thermal ALD of molybdenum films on Mo(110) from Mo(CO)₆, with O₂ as the second reactant (doses: 10 Pa for 2 s then 100 Pa for 10 s, with 5 s purges) was studied in a mean-field microkinetic model on optB88-vdW//rev-vdW-DF2 (worse than guessing on published processes) (remark: this model missed its lab check; the model has no sink for the precursor's carbon, so any that stays limits growth; saturation is unsure, as dense layers rebuild the surface; unlimited, CVD-like growth from an endless supply of gas, with solid MoO2 favoured), where its net Mo growth per cycle (200 °C) equals 580 atoms/nm².